Calculated properties

crystal, symmetry, case, functional, remark, result
amorphous SiO2 slab terminated with OH at an areal density of 4.1 nm⁻², -, "etch step (*O)Si(OH)3 + H3PO4(g) → *OH + Si(OH)3(OPO(OH)2)(g) (H3PO4 breaking the last Si-O back bond; once the site has reacted with 2 H2O), at the Si that starts bonded to O at 1.61, O at 1.61, O at 1.63 and O at 1.65 Å, whose 1.63 Å bond breaks, 1.45 nm² cell", rev-vdW-DF2//r2SCAN+rVV10, "r2SCAN+rVV10 missed its lab check on barriers; a higher saddle may lie on the way; one patch of a glass that a learned potential made; one site of one small amorphous model; the surface is metastable, as it has a lower form", "activation barrier (from the adsorbed state) 1.89 eV; transition-state energy (relative to the separated reactants) 0.37 eV; reverse barrier (from the adsorbed products) 1.03 eV; overall barrier (largest rise from any state to a later one, desorption included) 1.89 eV"
gaseous LaI3, -, name: lanthanum triiodide, CCSD(T)//ωB97X-D3(BJ), "not checked against measurements; probably a little low, as the bonds to iodine come out too short", vertical electron affinity 1.70 eV; anion vertical detachment energy 1.87 eV
gas-phase reaction CrO2Me2 → CrO2Me + Me, -, -, r2SCAN-D4//PBE0-D3(BJ), -, bond dissociation enthalpy at 298 K 239.0 kJ/mol
the reaction IrF6(g) + 3 H2O(g) → Ir(s) + 3/2 O2(g) + 6 HF(g), -, -, ωB97M(2) with measured sublimation enthalpies, the same calculation in ωB97M-V missed its lab check, reaction enthalpy at 298 K 0.32 eV
amorphous 2:2:1 indium-gallium-zinc oxide, -, "O atom (bonded to 1 In, 2 Ga and 1 Zn; 3.46 Å from the defect) at interstitial H (charge -1; as a hydroxyl; nearest metals Ga at 2.7 Å, Zn at 2.7 Å, In at 2.9 Å, In at 2.9 Å and In at 3.1 Å)", HSE06 on r2SCAN geometries, "such values missed their lab check; a learned potential made the glass; metals trap two of the electrons, and in HSE06 such forms are almost never as stable as charge +1", quadrupole coupling C_Q of ¹⁷O 4.86 MHz
polar Pca2₁ phase of HfO2 with 6.25 cat.% Si, -, "(001) film at +1% biaxial strain, one quasi-random Hf30Si2O64 cell, single domain, axis 1 the long one and 3 along the polarization as counted from fluorite", r2SCAN+rVV10, not checked against measurements; the polar phase is strongly distorted, piezoelectric constant e33 -1.88 C/m²; piezoelectric constant e31 -2.66 C/m²; piezoelectric constant e32 -1.37 C/m²; piezoelectric constant e15 -0.62 C/m²; piezoelectric constant e24 0.63 C/m²
(2×1) Si(100) with one chlorine atom chemisorbed on each atom of the surface dimers, -, "etch step (*Ge)(*Si)(*SiCl)SiCl + HCl(g) → (*Si)(*SiCl)SiCl2 + *GeH (HCl breaking the Si-Ge back bond; Ge in place of one of the site's Si neighbours), 1.18 nm² cell", r2SCAN+rVV10, this method missed its lab check on barriers, activation barrier (from the adsorbed state) 1.68 eV; transition-state energy (relative to the separated reactants) 1.51 eV; reverse barrier 1.23 eV; overall barrier (largest rise from any state to a later one) 1.68 eV
Li2AuBi, F-43m, r2SCAN structure, LAK, the lattice has imaginary phonons at 295 K in one or more functionals, mean Fermi velocity 9.76 ×10⁵ m/s
tetragonal (P42/nmc) ZrO2 with Se on 1.56% of the anion sites, -, "stress-free, Zr32O63Se cell", r2SCAN+rVV10, "this method missed its lab check; the tetragonal cell is distorted, and is tetragonal only on average; the cell is held, and may deform if free; linear only in small fields; functionals disagree widely", mean static permittivity (at fixed strain) 151.2; lowest principal static permittivity (at fixed strain) 19.1; middle principal static permittivity (at fixed strain) 60.8; highest principal static permittivity (at fixed strain) 373.7
the gas-phase reaction Al(OiPr)3 + H2O → Al(OH)(OiPr)2 + iPrOH, -, -, r2SCAN-D4//PBE0-D3(BJ), not checked against measurements; the saddle lies below the separated products; the reactants first form a complex; the barrier from the reactants' complex may be much higher, "activation enthalpy at 298 K (one step, from separated reactants) -72.2 kJ/mol"
Si–Si bond oxidation in SiHF2-SiH3 (Si cluster model) by aqueous HO2⁻, -, "3 further explicit waters, etchant at 1 mol/L, multistep oxidation", DLPNO-CCSD(T)/CBS//B3LYP-D4 plus ωB97M-V/SMD solvation, "this method missed its lab check; no saddle was found, so a constrained structure stands in for it; in ωB97M-V/SMD it lies below a neighboring minimum, so is no barrier from that side", "Gibbs energy of the first transition state relative to the separated reactants (Si-O forms, 25 °C) 16.7 kJ/mol"
the aqueous cleavage of the Si-N bond of Si(NH2)3-N(SiH3)2 (a cluster model of silicon nitride) by H3PO4 with H3O⁺, -, "3 further explicit waters, etchant at 1 mol/L, its parts already together, associative path", ωB97M-V/SMD//B3LYP-D4, this method missed its lab check, electronic energy of the third intermediate relative to the separated reactants (adduct) -206.0 kJ/mol; electronic energy of the fourth transition state relative to the separated reactants (H transfer) -203.3 kJ/mol; electronic energy of the fourth intermediate relative to the separated reactants (adduct) -232.8 kJ/mol; electronic energy of the fifth transition state relative to the separated reactants (3 H transfers) -175.0 kJ/mol; electronic energy of the fifth intermediate relative to the separated reactants (adduct) -215.5 kJ/mol; electronic energy of the sixth transition state relative to the separated reactants (Si-N breaks) -185.3 kJ/mol